Calculated properties

[SOGGA] Nb6Mo5Al (C2/m), Sc_Nb (next to 2 Al, 6 Mo and 6 Nb), 1 in 12: substitution energy E_sub = 0.56 eV
[r2SCAN+SOC] Ba2Cd2As3 (C2/m), Cu_Cd (site 2 of 2), 1 in 12: substitution energy E_sub = 0.90 eV